Relaxed structures from a DFT study of interstitial C near the interface of SiO2 on Si(001) (model 2)

They can include metastable forms and reference structures, such as a clean host or a free molecule. Learned potentials proposed many of the starting structures, and made any amorphous part.

A periodic cell (CH6O84Si167, charge -2), relaxed in r2SCAN:
258
Lattice="12.1738 0 0 0 12.1738 0 0.0833 -0.0539 29.9199" pbc="T T T"
H 12.13 8.173 0.051
Si 9.073 6.933 0.194
Si 7.039 10.736 0.547
Si 4.125 5.24 0.668
O 7.859 7.914 0.661
Si 0.945 0.398 0.827
O 8.62 5.55 0.903
H 3.536 1.226 1.106
Si 10.07 2.995 1.092
O 3.896 6.795 1.054
Si 11.172 7.743 1.085
O 2.057 11.41 1.139
Si 4.922 1.751 1.217
Si 0.033 4.082 1.223
Si 10.921 11.631 1.264
Si 7.331 8.827 1.944
O 3.002 9.091 1.872
Si 6.156 0.044 2.215
Si 8.748 4.585 2.227
Si 1.147 2.325 2.303
Si 4.752 3.75 2.368
Si 3.56 7.645 2.413
Si 9.933 1.139 2.484
Si 12.071 6.06 2.458
Si 11.007 9.641 2.466
Si 2.527 10.552 2.454
Si 6.754 4.27 3.529
Si 5.602 7.998 3.511
Si 7.94 0.653 3.636
Si 9.045 9.18 3.624
Si 4.362 11.487 3.618
Si 2.972 2.999 3.682
Si 1.814 6.671 3.701
Si 10.287 5.457 3.814
Si 0.652 10.212 3.83
Si 11.659 1.804 3.88
Si 6.146 6.121 4.895
Si 3.69 1.156 4.975
Si 7.324 2.474 4.983
Si 9.659 7.344 5.049
Si 4.954 9.711 5.024
Si 8.504 10.987 5.021
Si 2.41 4.836 5.052
Si 0.064 12.098 5.135
Si 10.985 3.654 5.154
Si 1.243 8.423 5.175
Si 5.502 1.828 6.342
Si 4.31 5.479 6.311
Si 1.91 0.558 6.426
Si 9.126 3.03 6.421
Si 7.874 6.697 6.404
Si 11.522 7.884 6.442
Si 3.122 9.092 6.418
Si 6.719 10.357 6.415
Si 10.348 11.534 6.41
Si 0.632 4.266 6.483
Si 6.113 0.021 7.741
Si 4.9 3.655 7.711
Si 9.755 1.196 7.764
Si 1.266 2.398 7.776
Si 8.517 4.864 7.762
Si 12.163 6.081 7.823
Si 3.71 7.269 7.761
Si 7.301 8.522 7.772
Si 10.956 9.726 7.792
Si 2.5 10.922 7.793
Si 7.936 0.595 9.115
Si 11.6 1.78 9.124
Si 3.09 3.041 9.115
Si 6.702 4.242 9.12
Si 1.856 6.712 9.125
Si 9.126 9.11 9.132
Si 0.631 10.345 9.135
Si 4.316 11.585 9.131
Si 10.336 5.445 9.154
Si 5.501 7.91 9.154
Si 3.686 1.221 10.505
Si 7.305 2.401 10.478
Si 10.96 3.593 10.481
Si 2.47 4.874 10.463
Si 6.135 6.076 10.493
Si 9.743 7.293 10.49
Si 1.242 8.533 10.504
Si 4.916 9.771 10.491
Si 8.546 10.951 10.48
Si 12.199 12.153 10.539
Si 9.135 2.949 11.836
Si 0.63 4.248 11.793
Si 4.301 5.478 11.831
Si 11.558 7.919 11.846
Si 3.075 9.204 11.834
Si 1.871 0.61 11.893
Si 5.506 1.805 11.887
Si 7.953 6.687 11.88
Si 6.739 10.382 11.855
Si 10.35 11.517 11.889
Si 12.174 6.068 13.135
Si 3.742 7.369 13.116
Si 1.237 2.468 13.194
Si 4.912 3.661 13.217
Si 8.591 4.798 13.162
Si 7.425 8.593 13.196
Si 9.665 1.127 13.253
Si 10.96 9.698 13.284
Si 2.446 10.958 13.308
Si 6.083 12.148 13.287
Si 1.86 6.778 14.348
Si 11.545 1.818 14.463
Si 10.401 5.383 14.543
Si 5.582 7.996 14.477
Si 3.07 3.081 14.569
Si 6.776 4.274 14.551
Si 7.858 0.509 14.728
Si 9.15 9.186 14.718
Si 0.584 10.346 14.663
Si 4.278 11.518 14.704
Si 2.735 5.125 15.687
Si 6.503 6.267 15.778
Si 12.144 0.088 15.93
Si 10.999 3.554 15.941
Si 9.555 7.127 15.858
Si 1.232 8.425 15.897
Si 3.598 1.236 15.954
Si 7.264 2.471 15.974
Si 4.896 9.621 16.072
Si 8.61 10.975 16.255
O 8.011 6.678 16.415
Si 4.44 6.194 16.932
C 0.172 3.543 17.137
Si 11.648 7.419 17.148
Si 9.231 2.679 17.231
Si 3.271 8.291 17.209
Si 1.789 0.632 17.305
Si 5.344 2.035 17.266
Si 1.272 4.868 17.494
Si 6.742 10.013 17.513
Si 10.484 0.669 17.571
O 0.366 6.215 17.815
H 2.137 11.512 17.977
O 4.68 3.243 18.149
Si 0.233 2.129 18.218
O 5.931 0.955 18.332
O 11.294 8.38 18.411
Si 4.011 4.658 18.588
O 9.062 3.515 18.678
O 2.374 4.604 18.73
O 3.022 8.545 18.831
Si 5.988 11.663 19.004
O 8.811 7.874 19.334
Si 7.245 8.416 19.314
O 9.74 10.262 19.32
O 6.251 7.118 19.524
Si 10.179 8.734 19.5
O 4.5 11.398 19.624
Si 10.445 11.7 19.562
O 0.456 2.654 19.789
O 4.691 5.004 20.033
O 11.991 11.531 20.094
Si 8.876 3.269 20.261
O 7.027 11.749 20.26
Si 2.907 8.365 20.432
O 7.855 2.041 20.498
Si 5.301 6.375 20.626
H 7.065 9.209 20.555
O 2.289 0.084 20.835
O 9.595 0.135 20.817
O 1.404 7.931 20.856
O 10.919 8.621 20.931
O 10.28 2.93 20.99
O 8.213 4.54 21.033
O 4.045 7.342 20.995
Si 3.604 11.303 20.952
Si 8.043 0.536 21.055
Si 11.866 2.687 21.194
O 3.156 9.775 21.167
Si 0.738 12.104 21.298
Si 12.171 7.902 21.648
O 11.722 6.357 21.756
O 0.076 1.276 21.907
O 6.186 5.937 21.934
O 0.174 3.84 22.215
O 4.51 11.705 22.233
Si 7.262 4.783 22.323
H 7.765 0.451 22.495
O 0.788 11.026 22.485
O 6.551 3.382 22.768
Si 11.995 5.252 22.881
O 0.108 8.609 23.122
O 8.146 5.226 23.626
Si 0.076 10.153 23.609
O 1.092 5.763 23.725
Si 4.56 -0.023 23.771
O 4.915 1.548 23.789
O 10.732 10.701 23.82
O 10.753 5.237 23.908
Si 6.072 2.612 24.109
O 3.115 11.857 24.447
Si 9.382 4.764 24.573
O 5.694 11.377 24.616
O 9.491 3.148 24.694
O 8.195 10.598 24.763
O 7.28 1.825 24.872
O 3.196 5.196 25.017
O 5.562 6.341 24.966
O 6.289 8.86 24.952
O 0.958 10.351 24.971
Si 9.714 11.065 25.021
O 5.45 3.725 25.094
O 9.632 0.509 25.215
Si 1.61 5.384 25.185
Si 6.71 10.371 25.338
Si 8.803 1.889 25.431
Si 4.704 5.079 25.502
Si 2.382 10.913 25.524
O 0.94 3.959 25.625
Si 6.039 7.58 25.884
O 3.35 9.674 25.913
O 9.227 5.429 26.055
O 1.261 6.609 26.194
O 10.277 10.166 26.245
O 2.911 2.433 26.525
O 7.4 7.224 26.679
O 0.457 1.529 26.822
Si 1.378 2.887 26.765
O 2.15 11.711 26.91
O 8.792 2.214 27.015
O 4.886 7.881 26.98
O 6.66 10.518 26.972
H 3.629 2.627 27.137
O 4.697 5.136 27.122
Si 8.288 6 27.245
Si 3.749 8.966 27.32
O 12.017 8.49 27.503
Si 1.087 7.413 27.591
Si 11.119 9.859 27.578
Si 0.903 0.206 27.682
O 7.293 4.8 27.721
O 2.43 8.265 27.941
O 11.994 11.196 27.858
O 5.433 2.897 28.067
Si 5.764 4.492 28.137
O 1.178 3.662 28.154
O 5.51 0.275 28.265
O 4.427 10.03 28.351
Si 5.844 10.849 28.364
O 9.288 0.136 28.498
Si 8.887 1.706 28.53
O 9.146 6.572 28.502
O 0.914 6.251 28.726
O 10.004 9.767 28.775
Si 5.868 1.66 29.039
O 1.275 0.728 29.172
O 7.463 1.813 29.282
Si 1.321 4.767 29.304
O 9.887 2.634 29.397
O 5.503 5.109 29.599
Si 9.399 11.082 29.596
O 2.892 4.725 29.756

A periodic cell (CH6O84Si167, charge +2), relaxed in r2SCAN:
258
Lattice="12.1738 0 0 0 12.1738 0 0.0833 -0.0539 29.9199" pbc="T T T"
H 12.132 8.188 0.069
Si 9.059 6.938 0.194
Si 7.014 10.744 0.533
Si 4.098 5.247 0.665
O 7.851 7.924 0.672
Si 0.928 0.407 0.818
O 8.603 5.566 0.925
H 3.522 1.231 1.133
Si 10.054 3.003 1.095
O 3.86 6.797 1.069
Si 11.155 7.751 1.081
Si 4.91 1.758 1.215
Si 0.015 4.089 1.222
O 2.035 11.421 1.158
Si 10.901 11.641 1.26
Si 7.309 8.843 1.93
O 2.974 9.097 1.907
Si 6.142 0.05 2.208
Si 8.727 4.59 2.231
Si 1.128 2.331 2.3
Si 4.734 3.757 2.366
Si 3.535 7.647 2.418
Si 9.91 1.142 2.485
Si 12.046 6.066 2.457
Si 10.979 9.647 2.461
Si 2.505 10.564 2.462
Si 6.729 4.276 3.533
Si 5.584 8 3.516
Si 7.919 0.662 3.638
Si 9.017 9.191 3.628
Si 4.352 11.5 3.619
Si 2.954 3.004 3.675
Si 1.778 6.67 3.708
Si 10.265 5.463 3.82
Si 0.616 10.223 3.834
Si 11.638 1.816 3.873
Si 6.126 6.127 4.898
Si 3.673 1.164 4.976
Si 7.301 2.482 4.987
Si 2.391 4.834 5.047
Si 9.633 7.354 5.042
Si 4.929 9.713 5.017
Si 8.479 10.998 5.021
Si 0.033 12.107 5.128
Si 10.966 3.66 5.154
Si 1.215 8.428 5.167
Si 5.481 1.84 6.348
Si 4.281 5.487 6.305
Si 1.884 0.574 6.412
Si 9.102 3.045 6.419
Si 7.848 6.713 6.408
Si 11.485 7.898 6.436
Si 3.088 9.101 6.408
Si 6.691 10.369 6.411
Si 10.324 11.55 6.409
Si 0.609 4.278 6.479
Si 6.083 0.02 7.739
Si 4.877 3.668 7.711
Si 3.675 7.274 7.744
Si 9.735 1.21 7.759
Si 1.246 2.406 7.765
Si 8.498 4.883 7.761
Si 12.139 6.096 7.809
Si 7.277 8.543 7.77
Si 10.929 9.739 7.785
Si 2.46 10.925 7.775
Si 7.915 0.598 9.1
Si 11.581 1.802 9.114
Si 3.059 3.058 9.105
Si 6.679 4.264 9.117
Si 10.311 5.472 9.149
Si 1.819 6.732 9.111
Si 5.457 7.927 9.129
Si 9.1 9.139 9.135
Si 0.599 10.361 9.127
Si 4.265 11.6 9.112
Si 7.278 2.4 10.445
Si 2.434 4.892 10.444
Si 12.177 -0.006 10.529
Si 3.643 1.226 10.492
Si 10.947 3.617 10.466
Si 6.104 6.11 10.477
Si 9.723 7.324 10.486
Si 1.203 8.544 10.499
Si 4.863 9.774 10.468
Si 8.533 10.975 10.495
Si 5.475 1.808 11.845
Si 9.109 2.951 11.789
Si 0.604 4.282 11.789
Si 4.257 5.512 11.803
Si 3.016 9.238 11.825
Si 6.685 10.394 11.813
Si 1.835 0.617 11.891
Si 7.919 6.721 11.86
Si 11.526 7.956 11.856
Si 10.352 11.554 11.905
Si 4.898 3.677 13.142
Si 8.531 4.79 13.085
Si 12.114 6.087 13.143
Si 3.691 7.395 13.104
Si 1.215 2.492 13.179
Si 7.36 8.624 13.176
Si 6.025 12.144 13.24
Si 9.672 1.184 13.266
Si 10.969 9.744 13.32
Si 2.414 10.967 13.332
Si 1.776 6.875 14.354
Si 11.566 1.864 14.512
Si 3.082 3.079 14.503
Si 6.733 4.269 14.492
Si 10.315 5.331 14.479
Si 5.515 8.025 14.464
Si 7.801 0.551 14.64
Si 9.116 9.202 14.674
Si 4.261 11.508 14.71
Si 0.579 10.41 14.757
Si 2.796 5.176 15.523
Si 6.397 6.245 15.707
Si 9.366 7.077 15.7
Si 3.619 1.259 15.919
Si 7.248 2.473 15.912
Si 12.1 0.167 16.026
Si 10.923 3.579 16.02
Si 1.297 8.495 16.018
Si 4.934 9.629 16.108
Si 8.465 10.987 16.162
O 7.882 6.683 16.341
Si 4.377 6.182 16.919
O 10.495 7.102 16.882
Si 9.197 2.529 17.223
C 0.106 3.829 17.197
Si 1.225 5.202 17.241
Si 10.056 0.246 17.265
Si 1.786 0.869 17.324
Si 5.395 1.972 17.261
Si 3.32 8.321 17.304
Si 12.032 7.243 17.399
Si 6.786 9.956 17.582
O 4.745 3.171 18.177
O 6.024 0.887 18.29
H 2.2 11.965 18.252
Si 1.127 2.896 18.361
O 2.317 4.278 18.481
Si 4.034 4.571 18.528
O 8.941 3.257 18.682
O 10.468 9.936 18.832
O 11.72 7.621 18.938
O 3.026 8.52 18.911
Si 5.993 11.617 19.032
Si 10.612 11.485 19.323
O 8.991 7.868 19.405
Si 7.402 8.319 19.371
O 6.365 7.034 19.481
Si 10.488 8.497 19.565
O 4.484 11.415 19.594
O 0.702 2.817 19.903
O 12.127 11.77 19.852
O 4.577 5.048 19.968
Si 8.92 3.055 20.291
O 6.993 11.612 20.298
Si 2.987 8.371 20.542
Si 5.364 6.341 20.596
H 7.168 9.105 20.599
O 9.613 11.776 20.566
O 8.054 1.754 20.656
O 10.423 2.79 20.793
O 2.344 0.085 20.862
O 8.271 4.334 21.036
O 4.186 7.374 21.005
O 1.519 7.912 21.029
Si 3.669 11.328 20.992
Si 8.188 0.199 21.068
O 11.028 8.725 21.065
Si 11.958 2.703 21.236
O 3.253 9.795 21.222
Si 0.771 12.105 21.227
O 6.251 5.813 21.838
O 11.742 6.388 21.802
Si 0.079 7.92 21.788
O 0.16 1.276 21.882
O 4.601 11.769 22.223
O 0.091 3.853 22.294
Si 7.311 4.669 22.312
O 0.653 10.921 22.29
H 8.069 0.007 22.512
O 6.558 3.305 22.758
Si 11.983 5.292 22.954
O 0.157 8.606 23.258
O 8.173 5.181 23.587
Si 12.22 10.193 23.59
O 1.118 5.775 23.741
Si 4.591 -0.005 23.789
O 4.909 1.566 23.847
O 10.704 10.729 23.787
O 10.749 5.303 23.973
Si 6.094 2.6 24.145
O 3.128 11.856 24.397
Si 9.38 4.768 24.6
O 5.709 11.38 24.629
O 9.521 3.153 24.699
O 8.205 10.618 24.785
O 7.316 1.804 24.865
O 5.565 6.357 24.949
O 0.935 10.515 24.908
O 3.22 5.165 25.004
O 6.308 8.868 24.957
Si 9.725 11.079 25.03
O 5.522 3.752 25.107
O 9.668 0.521 25.232
Si 1.641 5.379 25.202
Si 8.832 1.893 25.443
Si 6.723 10.374 25.355
Si 4.727 5.087 25.502
Si 2.376 10.963 25.507
O 0.938 3.965 25.619
Si 6.025 7.591 25.885
O 3.283 9.684 25.901
O 9.177 5.432 26.064
O 1.298 6.6 26.216
O 10.313 10.17 26.23
O 2.899 2.462 26.532
O 7.36 7.225 26.719
O 0.435 1.541 26.829
Si 1.36 2.895 26.768
O 4.848 7.902 26.95
O 2.162 11.763 26.894
O 8.793 2.232 27.022
O 6.663 10.527 26.988
O 4.712 5.161 27.12
H 3.601 2.6 27.177
Si 8.26 6.006 27.267
Si 3.715 8.982 27.304
O 12.014 8.483 27.503
Si 1.089 7.415 27.6
Si 11.132 9.859 27.574
Si 0.901 0.219 27.676
O 7.293 4.796 27.769
O 12.016 11.188 27.87
O 2.419 8.278 27.964
O 5.411 2.911 28.082
Si 5.754 4.504 28.149
O 1.142 3.67 28.157
O 5.488 0.287 28.268
O 4.401 10.048 28.331
Si 5.813 10.861 28.351
O 9.284 0.145 28.498
Si 8.875 1.715 28.532
O 9.139 6.579 28.512
O 0.897 6.264 28.747
O 10.004 9.774 28.767
Si 5.857 1.67 29.033
O 1.27 0.738 29.174
O 7.451 1.81 29.287
Si 1.3 4.775 29.298
O 9.871 2.638 29.412
O 5.48 5.121 29.613
Si 9.387 11.082 29.575
O 2.865 4.718 29.771

A periodic cell (CH6O84Si167), relaxed in r2SCAN:
258
Lattice="12.1738 0 0 0 12.1738 0 0.0833 -0.0539 29.9199" pbc="T T T"
H 12.118 8.193 0.056
Si 9.057 6.953 0.196
Si 7.018 10.752 0.543
Si 4.094 5.254 0.668
O 7.843 7.934 0.665
Si 0.926 0.414 0.819
O 8.602 5.574 0.913
H 3.52 1.241 1.118
Si 10.047 3.014 1.097
O 3.853 6.806 1.058
Si 11.153 7.763 1.084
O 2.036 11.43 1.147
Si 4.906 1.767 1.22
Si 0.008 4.101 1.23
Si 10.9 11.65 1.259
Si 7.308 8.848 1.94
O 2.978 9.11 1.886
Si 6.138 0.06 2.215
Si 8.723 4.604 2.229
Si 1.123 2.341 2.3
Si 4.728 3.767 2.369
Si 3.53 7.659 2.414
Si 9.909 1.155 2.483
Si 12.043 6.08 2.461
Si 10.984 9.661 2.464
Si 2.504 10.572 2.458
Si 6.728 4.291 3.531
Si 5.576 8.012 3.507
Si 7.917 0.673 3.637
Si 9.021 9.202 3.621
Si 4.342 11.508 3.618
Si 2.946 3.016 3.679
Si 1.784 6.689 3.704
Si 10.261 5.477 3.818
Si 0.625 10.231 3.83
Si 11.633 1.822 3.875
Si 6.12 6.142 4.898
Si 3.666 1.176 4.976
Si 7.3 2.497 4.985
Si 2.381 4.851 5.048
Si 9.629 7.367 5.046
Si 4.926 9.726 5.019
Si 8.479 11.008 5.019
Si 0.035 12.117 5.129
Si 10.959 3.671 5.152
Si 1.212 8.441 5.173
Si 5.477 1.852 6.343
Si 4.279 5.496 6.305
Si 1.879 0.579 6.417
Si 9.101 3.054 6.423
Si 7.848 6.722 6.406
Si 11.489 7.906 6.437
Si 3.091 9.109 6.411
Si 6.691 10.374 6.407
Si 10.321 11.558 6.406
Si 0.604 4.286 6.48
Si 6.084 0.036 7.729
Si 4.871 3.679 7.713
Si 3.673 7.285 7.749
Si 9.732 1.218 7.762
Si 1.238 2.418 7.768
Si 8.491 4.892 7.766
Si 12.129 6.103 7.815
Si 7.273 8.548 7.773
Si 10.923 9.749 7.786
Si 2.461 10.939 7.778
Si 7.91 0.604 9.101
Si 11.577 1.807 9.123
Si 3.054 3.064 9.11
Si 6.676 4.269 9.123
Si 1.818 6.734 9.116
Si 5.463 7.929 9.136
Si 9.1 9.139 9.136
Si 0.596 10.364 9.128
Si 4.274 11.609 9.105
Si 10.31 5.476 9.159
Si 12.177 0.001 10.533
Si 3.644 1.234 10.49
Si 7.276 2.405 10.454
Si 10.94 3.622 10.48
Si 2.428 4.898 10.454
Si 6.1 6.11 10.492
Si 9.72 7.329 10.496
Si 1.198 8.551 10.498
Si 4.862 9.793 10.455
Si 8.528 10.979 10.49
Si 9.104 2.953 11.806
Si 0.6 4.288 11.807
Si 4.252 5.515 11.816
Si 3.026 9.242 11.81
Si 6.683 10.394 11.809
Si 1.84 0.627 11.898
Si 5.468 1.816 11.85
Si 7.926 6.714 11.873
Si 11.53 7.947 11.87
Si 10.346 11.549 11.902
Si 8.537 4.789 13.117
Si 3.67 7.415 13.087
Si 1.211 2.497 13.189
Si 4.879 3.676 13.163
Si 12.113 6.088 13.172
Si 7.346 8.626 13.171
Si 6.018 12.144 13.237
Si 9.678 1.174 13.265
Si 10.971 9.746 13.317
Si 2.413 10.973 13.32
Si 1.798 6.87 14.365
Si 11.55 1.884 14.519
Si 3.068 3.086 14.527
Si 6.723 4.267 14.504
Si 10.319 5.322 14.528
Si 5.506 8.005 14.454
Si 7.799 0.543 14.631
Si 9.11 9.197 14.659
Si 4.255 11.509 14.709
Si 0.589 10.41 14.754
Si 2.765 5.172 15.577
Si 6.383 6.245 15.724
Si 9.36 7.091 15.702
Si 3.6 1.252 15.928
Si 7.233 2.456 15.899
Si 12.109 0.173 16.007
Si 1.284 8.505 16.023
Si 10.935 3.553 16.062
Si 4.926 9.615 16.096
Si 8.466 10.98 16.148
O 7.874 6.694 16.344
Si 4.376 6.182 16.938
O 10.473 7.18 16.891
Si 10.056 0.243 17.241
Si 5.388 1.964 17.246
Si 9.175 2.521 17.204
Si 1.153 5.161 17.219
Si 1.783 0.842 17.343
C 0.06 3.777 17.297
Si 3.313 8.317 17.297
Si 12.037 7.222 17.375
Si 6.783 9.949 17.565
O 4.787 3.179 18.172
H 2.177 11.87 18.202
O 6.011 0.878 18.288
Si 1.145 2.874 18.375
O 2.34 4.228 18.491
Si 4.026 4.557 18.525
O 8.887 3.217 18.68
O 10.495 9.918 18.81
O 11.731 7.587 18.936
O 3.03 8.532 18.914
Si 5.992 11.607 19.018
Si 10.617 11.47 19.288
O 8.993 7.868 19.404
Si 7.404 8.318 19.351
O 6.376 7.025 19.478
Si 10.503 8.475 19.536
O 4.488 11.399 19.601
O 12.127 11.763 19.845
O 0.797 2.764 19.952
O 4.585 5.026 19.975
Si 8.939 3.037 20.282
O 6.99 11.621 20.291
Si 2.996 8.363 20.534
O 9.618 11.738 20.543
Si 5.37 6.326 20.578
H 7.165 9.099 20.584
O 8.099 1.739 20.723
O 10.464 2.799 20.734
O 2.341 0.07 20.877
O 8.299 4.316 21.047
O 4.195 7.364 20.999
O 1.531 7.899 21.038
O 11.031 8.708 21.047
Si 3.667 11.314 20.99
Si 8.205 0.167 21.063
Si 11.984 2.684 21.223
O 3.26 9.78 21.238
Si 0.762 12.095 21.219
O 6.264 5.805 21.828
O 11.747 6.37 21.796
Si 0.079 7.906 21.768
O 0.136 1.251 21.897
O 4.599 11.762 22.225
O 0.079 3.828 22.31
Si 7.32 4.662 22.299
O 0.644 10.902 22.278
H 8.089 12.108 22.502
O 6.557 3.303 22.753
Si 11.981 5.275 22.947
O 0.144 8.588 23.248
O 8.169 5.175 23.588
Si 12.214 10.176 23.575
O 1.115 5.761 23.739
Si 4.588 -0.008 23.785
O 4.908 1.565 23.849
O 10.699 10.717 23.787
O 10.749 5.304 23.974
Si 6.094 2.6 24.137
O 3.124 11.857 24.396
Si 9.38 4.768 24.597
O 5.702 11.383 24.636
O 9.523 3.153 24.701
O 8.2 10.618 24.79
O 7.315 1.806 24.863
O 5.558 6.361 24.946
O 0.934 10.499 24.894
O 3.217 5.163 25.007
O 6.302 8.871 24.959
Si 9.723 11.075 25.026
O 5.519 3.753 25.1
O 9.666 0.519 25.226
Si 1.637 5.378 25.202
Si 8.832 1.893 25.441
Si 6.718 10.377 25.361
Si 4.726 5.086 25.499
Si 2.368 10.958 25.498
O 0.939 3.966 25.628
Si 6.02 7.592 25.884
O 3.282 9.683 25.896
O 9.175 5.434 26.062
O 1.297 6.606 26.209
O 10.307 10.169 26.229
O 2.896 2.458 26.552
O 7.356 7.223 26.712
O 0.434 1.541 26.826
Si 1.358 2.897 26.78
O 4.844 7.903 26.95
O 2.151 11.757 26.884
O 8.794 2.232 27.018
O 6.66 10.526 26.992
O 4.715 5.161 27.116
H 3.601 2.624 27.187
Si 8.26 6.008 27.269
Si 3.713 8.988 27.303
O 12.01 8.486 27.494
Si 1.085 7.417 27.597
Si 11.125 9.861 27.576
Si 0.898 0.219 27.676
O 7.291 4.799 27.767
O 12.011 11.19 27.862
O 2.414 8.283 27.957
O 5.409 2.914 28.079
O 1.132 3.671 28.165
Si 5.752 4.506 28.152
O 5.489 0.291 28.267
O 4.399 10.055 28.326
Si 5.817 10.864 28.365
O 9.28 0.151 28.494
Si 8.875 1.72 28.533
O 9.136 6.59 28.508
O 0.894 6.264 28.736
O 9.997 9.781 28.764
Si 5.853 1.673 29.039
O 1.27 0.74 29.168
O 7.448 1.82 29.279
Si 1.294 4.778 29.308
O 9.868 2.649 29.406
O 5.476 5.128 29.609
Si 9.385 11.092 29.583
O 2.867 4.725 29.757
